First-principles data

| Compound | Symmetry | Theory | D(E) averaged from about 0.2 eV below to about 0.2 eV above E_F [states/eV per atom] |
|---|---|---|---|
| Rb2NbCl6 | #225 | GGA-PBE | 0.888 |